BEEF-vdW run on ordered CGe0.5Si0.5 [R3m, rhombohedral] finished: D(E) averaged from about 0.2 eV below to about 0.2 eV above E_F = 0.212 states/eV per atom